When a surface Co atom (bonded to 9 Co, and to Ti of the adsorbate; 0.1 Å below the adsorbate-free surface's top heavy atom; one of 2 alike) beside the adsorbed product of the step TiCl3* → TiCl2* + Cl* (earlier: TiCl4 dissociates at its bond to Cl) on adsorbate-free Co(0001) (coverage 1.19 per nm²) is calculated with RPBE ΔSCF on r2SCAN+rVV10 geometries (remark: its lab check passed, but had no case like this; the product may have lower forms; about the mean of a spin-split line), the Co 2p3/2 chemical shift referenced to the substrate's own Co 2p3/2 line is 0.08 eV.